Calculated properties

1. α-cristobalite SiO2(101) with 4.9 single silanols per nm², band of the O-H stretch of weakly hydrogen-bonded OH bonded to Si (one mode per cell) at the reacting site before the step La-O-H* + Hf(NMe2)4 → La-O-Hf(NMe2)3* + HNMe2 (earlier: LaCp3 binds at O-H and loses Cp as CpH, then H2O replaces the grafted group's Cp with OH, releasing CpH (twice)), 1.6 nm² cell: rev-vdW-DF2 (remark: not checked against measurements; other bonds also changed, which the equation doesn't show) I_IR per cell (E ⊥ surface) 13 km/mol